DFT results

r2SCAN predicts that Co2In3 (space group P-3m1) (remark: doubtful: two programs disagree under PBEsol) has a spin polarization near the Fermi level of -56.19 %.
r2SCAN+D3(BJ) gives a neutral Ti-on-Pt antisite (site 2 of 2) in TiPt3Se8 (space group P-3m1) (36-atom cell) an average outward movement of the atoms coordinating the defect site of 0.063 Å and a largest displacement of a host atom of 0.094 Å.
LDA gives the (10-10) surface of trigonal Ca1 Cd1 Cs2 I6 (space group P-3m1) (21.4 Å film) (remark: doubtful: it includes the strain energy of another functional's geometry) a surface energy σ of 0.10 J/m2.
LDA gives the (0001) surface of PtAg (space group P-3m1) (9.5 Å film) (remark: doubtful: it includes the strain energy of another functional's geometry) a surface energy σ of 1.44 J/m2.
PET-OMAD-S (machine-learned potential) predicts that a neutral Ga interstitial in Ga4AlP3Sb2 (space group Cm) (30-atom cell, from the pure elements) has a ΔE<sub>f</sub> of 1.82 eV.
r2SCAN+D3(BJ)+SOC predicts that orthorhombic As1 Fr1 Li2 (space group Pmmn) has a volume of 26.8 Å^3/atom.
HSE06 predicts that Te incorporated on the S sublattice (Te<sub>S</sub>) (site 2 of 2) in monoclinic Ge3 S2 Se1 (space group P2<sub>1</sub>/m) (1 in 8) has a calculated maximum gap around the Fermi energy of 0.652 eV and a calculated energy of the lowest unoccupied state relative to the highest occupied state of 0.652 eV.
MACE-MPA-0 (machine-learned potential) predicts that Cr incorporated on the Mo sublattice (Cr<sub>Mo</sub>) in trigonal MoN (molybdenum mononitride) (space group P3m1) (1 in 18) has a substitutional energy of -0.04 eV.
r2SCAN+SOC predicts that a neutral Sn-on-Si antisite (site 3 of 6) in Si3Ge2Sn (space group Pm) (24-atom cell) has a calculated energy of the lowest unoccupied state relative to the highest occupied state of 0.091 eV.
sX-LDA predicts that the (010) surface of monoclinic C2 N1 Y6 (space group C2/m) (3.5 Å film) (remark: doubtful: it includes the strain energy of another functional's geometry) has a surface energy σ of 1.20 J/m2.
LDA predicts that Pb2GeBr6 (space group P-31m) has a formation energy per atom of -1.04 eV per atom.
BEEF-vdW gives Ga incorporated on the In sublattice (Ga<sub>In</sub>) in cubic In1 O1 Sr3 (space group Pm-3m) (1 in 8) a DOS within ~0.4 eV of E<sub>F</sub> of 0.653 states/eV per atom.
LDA predicts that monoclinic Ge4 Nb3 Ni4 W1 (space group Pm) has a calculated band gap E<sub>g</sub> of 0.00 eV.
vdW-DF-C09 gives orthorhombic Pt5 Rh6 Ta1 (space group Cmmm) a DOS within ~0.4 eV of E<sub>F</sub> of 1.152 states/eV per atom.
LDA predicts that tetragonal Br2 Cd1 Cl2 Rb2 (space group I4/mmm) has a min. optical phonon freq. at Γ (imag. as negative) of 43.89 1/cm.
HSE06 predicts that a neutral N interstitial (N<sub>i</sub>) in hexagonal Ca1 Ni3 Si2 (space group P6/mmm) (36-atom cell) has a DOS within ~0.4 eV of E<sub>F</sub> of 0.382 states/eV per atom.
optB88-vdW predicts that Ta substituting for Zr in Zr2Ni2GeSb (space group Fdd2) (1 in 8) (remark: doubtful: it includes the strain energy of another functional's geometry) has a substitutional energy of 2.11 eV.
HSE06 predicts that the (11-20) surface of trigonal P1 Se2 Y3 (space group P-3m1) (8.0 Å film) has a vacuum work function of 2.91 eV.
HSE06 gives a neutral N self-interstitial (N<sub>i</sub>) in rhombohedral Mo3 N4 Zr3 (space group R32) (40-atom cell, from the pure elements) (remark: doubtful: it includes the strain energy of another functional's geometry) a ΔE<sub>f</sub> of -0.77 eV.
r2SCAN+rVV10 gives a neutral O interstitial (O<sub>i</sub>) in monoclinic Mn1 Mo6 Te6 (space group C2/m) (26-atom cell) (remark: not the ground state) a DOS within ~0.4 eV of E<sub>F</sub> of 0.170 states/eV per atom, a spin polarization near the Fermi level of -19.33 %, a total spin magnetic moment of the cell of 9.711 Bohr magnetons and a maximum local spin moment of 4.385 Bohr magnetons.
r2SCAN predicts that Ba3SrO4 (space group Amm2) has a formation energy per atom of -2.73 eV per atom.
mBEEF predicts that the (100) surface of monoclinic Cd1 K2 S4 Sn1 (space group C2) (7.1 Å film) (remark: doubtful: it includes the strain energy of another functional's geometry) has a surface energy σ of 0.27 J/m2.
r2SCAN predicts that monoclinic Ba2 Ca1 Se4 Sr1 (space group P2/m) has an a-axis lattice constant of 7.804 Å, a lattice parameter b of 4.507 Å and a lattice parameter c of 7.828 Å.
r2SCAN gives Mg incorporated on the In sublattice (Mg<sub>In</sub>) (next to 3 As and 1 P) in CuPt-ordered InP<sub>0.5</sub>As<sub>0.5</sub> (1 in 14) a substitutional energy of 0.22 eV.